crystal, symmetry, theory, result, experiment
AcGaTeO6, P312, r2SCAN, ρ_calc 6.86 g/cm3; decomposition energy (negative if stable) -54 meV/atom; E_coh 5.11 eV per atom, -
PtSnSe, Pmn21, r²SCAN+rVV10, ρ_calc 10.08 g/cm3; decomposition energy (negative if stable) 25 meV/atom; E_coh 4.68 eV per atom; Fermi-level density of states 0.06 per eV per atom, -
SnGe2N4, Fd-3m, r2SCAN, ρ_calc 6.90 g/cm3; decomposition energy (negative if stable) 139 meV/atom; E_coh 4.28 eV per atom, -
Bi2O2(TeO3), Cm, r²SCAN+rVV10, ρ_calc 7.85 g/cm3; decomposition energy (negative if stable) 38 meV/atom; E_coh 4.02 eV per atom, "Bi2O2(TeO3) (smirnite, Aem2): density = 7.78 g/cm³ (specific gravity)"
Cs2TlAgCl6, Fm-3m, r²SCAN+rVV10, ρ_calc 4.52 g/cm3; decomposition energy (negative if stable) -29 meV/atom; E_coh 3.05 eV per atom; Fermi-level density of states 0.03 per eV per atom, -
SrPtSiN, P4/nmm, r2SCAN, ρ_calc 7.91 g/cm3; decomposition energy (negative if stable) 56 meV/atom; E_coh 5.39 eV per atom; Fermi-level density of states 0.19 per eV per atom, -
rhombohedral bismuth(III) telluride, R-3m, r²SCAN+D3, ρ_calc 7.59 g/cm3; decomposition energy (negative if stable) -64 meV/atom, density = 7.7 g/cm³ (300 K)
YMgAu2, Fm-3m, PBE, ρ_calc 10.05 g/cm3; decomposition energy (negative if stable) -35 meV/atom; E_coh 3.74 eV per atom; Fermi-level density of states 0.53 per eV per atom, -
Mn2PtAu, P4/mmm, PBE, ρ_calc 13.38 g/cm3; decomposition energy (negative if stable) 47 meV/atom; E_coh 4.32 eV per atom; Fermi-level density of states 0.40 per eV per atom, -
Lu7Ni2Te2, Imm2, r²SCAN+rVV10, ρ_calc 10.06 g/cm3; decomposition energy (negative if stable) -15 meV/atom; E_coh 4.98 eV per atom; Fermi-level density of states 0.75 per eV per atom, -
Rb2SrHfO4, I-4, r2SCAN, ρ_calc 4.72 g/cm3; decomposition energy (negative if stable) 80 meV/atom; E_coh 5.31 eV per atom, -
Tl2Cd2TeO6, C2/m, r²SCAN+rVV10, ρ_calc 7.94 g/cm3; decomposition energy (negative if stable) 47 meV/atom; E_coh 3.61 eV per atom, -
LuZnSn, P63/mmc, r2SCAN, ρ_calc 9.05 g/cm3; decomposition energy (negative if stable) -42 meV/atom; E_coh 3.57 eV per atom; Fermi-level density of states 0.15 per eV per atom, -
CsGeSbCl6, R3, r²SCAN+rVV10, ρ_calc 2.86 g/cm3; decomposition energy (negative if stable) 47 meV/atom; E_coh 3.05 eV per atom, -
BaMg2Se3, Immm, r²SCAN+rVV10, ρ_calc 4.48 g/cm3; decomposition energy (negative if stable) 34 meV/atom; E_coh 4.08 eV per atom, -
half-Heusler TaCoSn, -, r2SCAN, ρ_calc 11.48 g/cm3; decomposition energy (negative if stable) -110 meV/atom; E_coh 5.56 eV per atom, -
Ca2ScAsO6, I4/m, r2SCAN, ρ_calc 4.38 g/cm3; E_coh 5.67 eV per atom, -
NaCu3S8, R-3, r2SCAN, ρ_calc 3.75 g/cm3; decomposition energy (negative if stable) 67 meV/atom; E_coh 3.29 eV per atom; Fermi-level density of states 0.69 per eV per atom, -
OsP3, Pnma, r2SCAN, ρ_calc 7.44 g/cm3; decomposition energy (negative if stable) 129 meV/atom; E_coh 4.98 eV per atom; Fermi-level density of states 0.09 per eV per atom, -
gadolinium trifluoride, P63/m, r2SCAN, ρ_calc 6.30 g/cm3; decomposition energy (negative if stable) 21 meV/atom; E_coh 6.06 eV per atom, "GdF3 (orthorhombic YF3 type, Pnma): density = 7.047 g/cm³ (X-ray density, X-ray diffraction)"
CsBaIrH6, P63mc, r2SCAN, ρ_calc 5.64 g/cm3; decomposition energy (negative if stable) -5 meV/atom; E_coh 3.24 eV per atom, -
Li2Ge3ON4, Cm, r2SCAN, ρ_calc 4.64 g/cm3; decomposition energy (negative if stable) 35 meV/atom; E_coh 4.44 eV per atom, -
Rb2NaBN2, I4/mmm, r2SCAN, ρ_calc 3.00 g/cm3; decomposition energy (negative if stable) 162 meV/atom; E_coh 3.47 eV per atom, -
Mn2PbAs2, P-3m1, r²SCAN+rVV10, ρ_calc 6.92 g/cm3; decomposition energy (negative if stable) 57 meV/atom; E_coh 3.54 eV per atom, -
Li3Zn2Si2, P3m1, r²SCAN+rVV10, ρ_calc 2.85 g/cm3; decomposition energy (negative if stable) 138 meV/atom; E_coh 2.68 eV per atom; Fermi-level density of states 0.28 per eV per atom, -
Zr4GaC3, R-3m, r2SCAN, ρ_calc 6.52 g/cm3; E_coh 6.99 eV per atom; Fermi-level density of states 0.202 per eV per atom, -
CaIrSi3, I4mm, r2SCAN, ρ_calc 6.08 g/cm3; decomposition energy (negative if stable) -3 meV/atom; E_coh 5.30 eV per atom; Fermi-level density of states 0.36 per eV per atom, -
BaMgSnSe4, I-4, r²SCAN+rVV10, ρ_calc 4.57 g/cm3; decomposition energy (negative if stable) 28 meV/atom; E_coh 3.92 eV per atom, -
potassium tetrafluorobromate(III), I4/mcm, r²SCAN+rVV10, ρ_calc 3.18 g/cm3; decomposition energy (negative if stable) -73 meV/atom; E_coh 2.77 eV per atom, -
MnNi3N, Pm-3m, r2SCAN, ρ_calc 7.66 g/cm3; E_coh 4.54 eV per atom; Fermi-level density of states 0.728 per eV per atom, -
TbScW2C3, Cm, r2SCAN, ρ_calc 10.29 g/cm3; decomposition energy (negative if stable) 29 meV/atom; Fermi-level density of states 0.23 per eV per atom, -
ZrTeSe, P-3m1, r²SCAN+rVV10, ρ_calc 5.86 g/cm3; decomposition energy (negative if stable) 13 meV/atom; E_coh 5.03 eV per atom; Fermi-level density of states 0.20 per eV per atom, -